When LaNb2O8Y (I-4, #82) is calculated with HSE06 (remark: doubtful: the cell and its end members may not have kept one structure), the energy of mixing from LaNbO4 and YNbO4 in the I41/a structure is 14.29 meV/atom.